We ran r2SCAN+rVV10 on cubic (NH4)2ReCl6 [Fm-3m] and found that its mean field temperature is 34 K, its Curie Weiss temperature is -102 K, its magnon bandwidth is 12 meV and its fastest magnon speed is 8.7 km/s.
When hexagonal Y6PdBi2 [P-62m] is calculated with r2SCAN+rVV10, the field gradient Vzz (Pd) is 13.4 ×10²¹ V/m², the field gradient's asymmetry (Pd) is 0.00, the quadrupole coupling size (Pd) is 213 MHz, the highest NQR line (Pd) is 64.0 MHz, the field gradient Vzz (Bi) is -7.72 ×10²¹ V/m² and the field gradient's asymmetry (Bi) is 0.00.
We ran r2SCAN meta-GGA on monoclinic La2TaS6 [P21/c] and found that its mean Bader basin volume (La) is 20.3 Å³, its mean Bader basin volume (Ta) is 11.7 Å³ and its mean Bader basin volume (S) is 26.4 Å³.
We ran r2SCAN meta-GGA on orthorhombic Cr2CoC [Pnma] and found that its largest spin moment within a sphere is 2.11 μB, its mean spin splitting in the top 1 eV of filled states is 0.033 eV, its mean spin splitting in the bottom 1 eV of empty states is 0.049 eV and its best other order less best altermagnet is 66 meV per magnetic atom.
When monoclinic AgAu8Ga2 [C2/m] is calculated with r2SCAN meta-GGA, the states at the Fermi level is 0.23 per eV per atom.
When hexagonal Hf3Zr3AlSb2 [P-62m] is calculated with r2SCAN meta-GGA, the unscreened plasma energy of free electrons is 2.13 eV, the least unscreened plasma energy over polarisations is 1.48 eV, the lowest plasmon is 17.23 eV, the plasmonic quality −ε1/ε2 at 633 nm is 0.15, the sunlight absorbed by an opaque piece is 46 % and the daylight through a 10 nm film is 28 %.
When trigonal Ti3MnGa2C2 [P3m1] is calculated with r2SCAN meta-GGA, the plasma frequency is 2.97 eV, the rms Fermi velocity is 2.72 ×10⁵ m/s, the resistivity times mean free path is 18.7 ×10⁻¹⁶ Ω m², the lowest plasma frequency is 1.53 eV, the highest plasma frequency is 3.47 eV and the resistivity times mean free path along best axis is 13.6 ×10⁻¹⁶ Ω m².
When monoclinic CuZnGa2 [P21/m] is calculated with r2SCAN meta-GGA, the shear modulus is 17.5 GPa, the Young's modulus is 49.2 GPa, the Poisson ratio is 0.41, the density is 7.28 g/cm³, the hydrostatic bulk modulus is 88.0 GPa and the universal anisotropy index is 23.